GGA-PBEsol run on Hg5MgSe2Te4 (space group P3m1) finished: atomic volume = 32 A^3/atom
HSE06+D3 run on CS14 (space group R-3m), at a pressure of 4.5 GPa finished: wavenumber of the lowest-lying optical phonon at the Brillouin zone centre (negative if imaginary) = 36.58 cm-1
r2SCAN+D3(BJ) run on CaGa2Bi2O7 (space group R32) (remark: doubtful) finished: hole eff. mass (directional harmonic avg.) = 2.897 m_0
r²SCAN run on NbWTiC3 (space group Amm2) finished: D(E) averaged from about 0.2 eV below to about 0.2 eV above E_F = 0.602 states/eV per atom, directionally averaged bare plasma frequency = 3.583 eV, mean ρ_0 × λ over crystal directions = 11.75 10⁻¹⁶ Ω m²
rVV10 run on HfTi2Te6 (space group P-31m), (0001) in-plane biaxial strain of -2% (remark: without LO-TO splitting) finished: highest phonon wavenumber at q = 0 (without LO–TO splitting) = 239 cm-1
PET-OMat-S (machine-learned potential) run on KRuSe2 (space group R3m) finished: G_Hill = 20.18 GPa, E_VRH = 53.43 GPa, elastic stiffness constant C11 = 81.46 GPa, elastic stiffness constant C12 = 38.74 GPa, elastic stiffness constant C13 = 37.70 GPa, elastic stiffness constant C33 = 66.79 GPa
HSE run on Sc2AlHg (space group Fm-3m) finished: elastic stiffness constant C44 = 72.34 GPa, isotropic Poisson ratio (VRH) = 0.312
DFT-LDA run on LiTeF6 (space group Fm-3m) finished: D(E) averaged from about 0.2 eV below to about 0.2 eV above E_F = 0.411 states/eV per atom
PET-OMat-S (machine-learned potential) run on NbVAu2 (space group P4/mmm), (110) in-plane biaxial strain of +0.75% (remark: without LO-TO splitting) finished: highest phonon wavenumber at q = 0 (without LO–TO splitting) = 183 cm-1
N12 run on FeAsTe (space group P2_1/c), -1% [010] uniaxial strain finished: wavenumber of the lowest-lying optical phonon at the Brillouin zone centre (negative if imaginary) = 100.2 cm-1
GGA-PBEsol run on Ca3Ag2 (space group P-3m1) finished: bulk elastic modulus = 32 GPa
GGA-PBEsol run on SnSi4 (space group C2/m) finished: wavenumber of the lowest-lying optical phonon at the Brillouin zone centre (negative if imaginary) = 60.11 cm-1, lattice thermal conductivity (κ_xx + κ_yy + κ_zz)/3 at room temperature = 30.67 W/(m·K), κ_l,avg (300 K, no isotope scattering) = 32.78 W/(m·K)
r²SCAN run on CuAgB2S2Se2 (space group C2), (010) in-plane biaxial strain of -1.6% finished: strain energy = 3.112 meV atom⁻¹, ⟨σ_∥⟩ (tension positive) = -1.926 GPa
DFT-LDA run on In2CO (space group R-3m) (remark: without LO-TO splitting) finished: highest phonon wavenumber at q = 0 (without LO–TO splitting) = 542 cm-1
HSE run on YPd2Al (space group P6_3/mmc), +2.25% [11-20]/[1-100] shear strain finished: computed band-gap energy = 0.0 eV
GGA-PBEsol run on Hg2GaAl (space group C2/m) finished: elastic Debye temperature θ_D = 154.9 K